HSE06 predicts that Rb₂AuBrF₈ (space group Immm) has a calculated E_g (direct) of 4.19 eV, a calculated E_g (with SOC) of 4.24 eV and a calculated minimum direct band gap with spin-orbit coupling of 4.27 eV.
HSE06 predicts that ScIn₂AlO₆ (space group R3) has a calculated E_g (direct) of 4.23 eV and a calculated E_g (with SOC) of 4.23 eV.
r²SCAN+rVV10 predicts that C₁₂H₁₂N₄O₈P₂Zn₂ (space group P2₁/c) has a calculated E_g (direct) of 3.85 eV.
r²SCAN+U+rVV10 gives CsPbCoCl₅ (space group C2/c) a calculated E_g (direct) of 3.14 eV and a calculated E_g (with SOC) of 2.96 eV.
HSE06 gives CsHg₂Br (space group P2₁/m) a calculated E_g (direct) of 2.17 eV, a calculated E_g (with SOC) of 1.29 eV and a calculated minimum direct band gap with spin-orbit coupling of 2.04 eV.
HSE06 gives LiBa₂OsN₄ (space group P2₁/m) a calculated E_g (direct) of 0.50 eV.
HSE06 predicts that C10H14CdN8O2 (space group P-1) has a calculated E_g (direct) of 6.12 eV and a calculated E_g (with SOC) of 6.03 eV.
HSE06 gives NaIn₂CrCl₆ (space group P2₁/c) a calculated E_g (direct) of 2.59 eV.
HSE06 predicts that C7H9FO2 (space group C2/c) has a calculated E_g (direct) of 3.57 eV and a calculated E_g (with SOC) of 3.57 eV.
HSE06 gives Sm₃NbO₄S₃ (space group Pna2₁) (remark: 4f levels left out) a calculated E_g (direct) of 3.51 eV.
HSE06 predicts that Ag7Nb(SO4)6 (space group R-3) has a calculated E_g (direct) of 3.09 eV and a calculated E_g (with SOC) of 2.97 eV.
GW (G0W0@r²SCAN) gives Rb₂NaRhF₆ (space group Fm3̄m) a calculated E_g (direct) of 6.34 eV, a spectral weight of the quasiparticle peak at the VBM of 0.79, a Z(CBM) of 0.81, a calculated E_g (with SOC) of 6.25 eV and a calculated minimum direct band gap with spin-orbit coupling of 6.25 eV.